DFT results

Cu2HgSnSe2Te2 [#42]
functional: DFT-r2SCAN
DOS near EF (about ±0.2 eV): 0.082 states/eV per atom

Ba2Zn2SiGa [P-6m2]
functional: DFT-r2SCAN
DOS near EF (about ±0.2 eV): 0.526 states/eV per atom
direction-averaged ωp: 3.243 eV
intraband plasma energy for polarisation parallel to the basal plane: 3.947 eV
Drude plasma energy ħω_p along the c axis: 0.634 eV
orientationally averaged ρλ figure of merit: 25.82 10⁻¹⁶ Ω m²
ab-plane ρ × λ: 17.70 10⁻¹⁶ Ω m²

CuPd2 [#139]
functional: DFT-HSE06
DOS near EF (about ±0.2 eV): 0.380 states/eV per atom
mean Fermi speed: 8.394 10⁵ m/s

TaMo5Rh2 [#115], in the TaV5Rh2 lattice
functional: DFT-PBEsol
DOS near EF (about ±0.2 eV): 1.097 states/eV per atom

NiSi2 [Pnnm], on the lattice of PtSi2
functional: DFT (LDA)
DOS near EF (about ±0.2 eV): 0.415 states/eV per atom

ZnPt2In [Pmm2]
functional: DFT-HSE06
DOS near EF (about ±0.2 eV): 0.237 states/eV per atom
mean Fermi speed: 12.29 10⁵ m/s
shear modulus (VRH average): 31.78 GPa
modulus of elasticity (Hill average): 89.63 GPa
Poisson's ratio (Voigt–Reuss–Hill average): 0.410
longitudinal wave speed cL in a polycrystal: 3.767 km s⁻¹

NiAg2Sn2 [P-6m2]
functional: DFT-PBEsol
DOS near EF (about ±0.2 eV): 0.372 states/eV per atom
shear modulus (VRH average): 38.90 GPa
modulus of elasticity (Hill average): 103.6 GPa
stiffness matrix element C11: 156.5 GPa
stiffness matrix element C12: 84.78 GPa
stiffness matrix element C13: 65.61 GPa

Sr5Mg [#123]
functional: WC
DOS near EF (about ±0.2 eV): 1.337 states/eV per atom

Sc3NiAl5 [#189], in the La3NiAl5 lattice
functional: DFT-HSE06
DOS near EF (about ±0.2 eV): 0.328 states/eV per atom

Zr2RhGe [#11]
functional: AM05
DOS near EF (about ±0.2 eV): 0.852 states/eV per atom

ZrSnS3Te [#156]
functional: vdW-DF2
DOS near EF (about ±0.2 eV): 0.165 states/eV per atom

CoNi4Al5 [#123]
functional: OFR2
DOS near EF (about ±0.2 eV): 0.457 states/eV per atom

Pt2Au3 [#166], +1% isotropic strain within the (0001) plane
functional: DFT-PBEsol
DOS near EF (about ±0.2 eV): 0.468 states/eV per atom
strain energy: 3.070 meV/atom
average in-plane stress (tensile positive): 2.705 GPa

CoGe2 [#140]
functional: DFT-HSE06
DOS near EF (about ±0.2 eV): 0.276 states/eV per atom

TaVN [#157]
functional: rSCAN
DOS near EF (about ±0.2 eV): 0.399 states/eV per atom

Y2CuAl [Fm-3m]
functional: LAK
DOS near EF (about ±0.2 eV): 0.598 states/eV per atom
mean Fermi speed: 3.568 10⁵ m/s

ScLiGa2 [#166]
functional: DFT-HSE06
DOS near EF (about ±0.2 eV): 0.261 states/eV per atom
mean Fermi speed: 6.281 10⁵ m/s

LaPdZn2Al [Imm2]
functional: DFT-r2SCAN
DOS near EF (about ±0.2 eV): 0.669 states/eV per atom
direction-averaged ωp: 5.080 eV
orientationally averaged ρλ figure of merit: 10.80 10⁻¹⁶ Ω m²

HfVW2 [#216], in the NbVW2 lattice
functional: DFT-PBEsol
DOS near EF (about ±0.2 eV): 1.122 states/eV per atom
mean Fermi speed: 5.162 10⁵ m/s
direction-averaged ωp: 7.826 eV
orientationally averaged ρλ figure of merit: 4.893 10⁻¹⁶ Ω m²

Mo3Rh2Pt [#187], in the Mo3Rh2Ni lattice
functional: DFT (LDA)
DOS near EF (about ±0.2 eV): 0.778 states/eV per atom

delta-AuSn [#194], uniaxial [11-20] strain of +1%, laterally clamped
functional: LAK
DOS near EF (about ±0.2 eV): 0.308 states/eV per atom
mean Fermi speed: 11.81 10⁵ m/s

YTi2N3 [I4/mmm], at 6 GPa
functional: rMS-RPBEl
DOS near EF (about ±0.2 eV): 0.386 states/eV per atom

Ru2IrNi2Al5 [#99], +3% uniaxial strain parallel to [100]
functional: DFT (LDA)
DOS near EF (about ±0.2 eV): 0.423 states/eV per atom
strain energy: 7.360 meV/atom
uniaxial stress (+ tensile, − compressive): 6.276 GPa

Ca2FeO3 [#71], in the Sr2FeO3 lattice
functional: r2SCAN+SOC
DOS near EF (about ±0.2 eV): 0.215 states/eV per atom
max. atomic spin moment ms: 3.191 μ_B
magnitude of the largest atomic orbital magnetic moment: 0.039 μ_B

Pt2NiCuAl2 [#160], under +2.25% shear between [1-100] and [11-20]
functional: DFT-r2SCAN
DOS near EF (about ±0.2 eV): 0.467 states/eV per atom
strain energy: 0.168 meV/atom
shear stress component: 0.128 GPa

CoAgSn2 [#164]
functional: r2SCAN+rVV10
DOS near EF (about ±0.2 eV): 0.598 states/eV per atom
mean Fermi speed: 5.745 10⁵ m/s
direction-averaged ωp: 5.687 eV
intraband plasma energy for polarisation parallel to the basal plane: 6.643 eV
Drude plasma energy ħω_p along the c axis: 2.959 eV
orientationally averaged ρλ figure of merit: 10.39 10⁻¹⁶ Ω m²

Y2PdGe [#38]
functional: vdW-DF
DOS near EF (about ±0.2 eV): 0.474 states/eV per atom
mean Fermi speed: 3.529 10⁵ m/s

Hf2NbAl [#123], in the Hf2ZrAl lattice
functional: DFT-r2SCAN
DOS near EF (about ±0.2 eV): 0.830 states/eV per atom
mean Fermi speed: 3.491 10⁵ m/s
direction-averaged ωp: 3.943 eV
intraband plasma energy for polarisation parallel to the basal plane: 3.684 eV
Drude plasma energy ħω_p along the c axis: 4.415 eV
orientationally averaged ρλ figure of merit: 13.08 10⁻¹⁶ Ω m²

rhombohedral perovskite LaCuO3, +1.2% uniaxial strain parallel to [0001]
functional: DFT-r2SCAN
DOS near EF (about ±0.2 eV): 0.258 states/eV per atom
strain energy: 1.092 meV/atom
uniaxial stress (+ tensile, − compressive): 2.549 GPa

TiPtCuZn [#119]
functional: DFT (LDA)
DOS near EF (about ±0.2 eV): 0.767 states/eV per atom
mean Fermi speed: 3.094 10⁵ m/s

WZrC2 [#166]
functional: DFT (LDA)
DOS near EF (about ±0.2 eV): 0.281 states/eV per atom
mean Fermi speed: 6.003 10⁵ m/s

SrCuGe2 [#166]
functional: WC
DOS near EF (about ±0.2 eV): 0.311 states/eV per atom
mean Fermi speed: 7.495 10⁵ m/s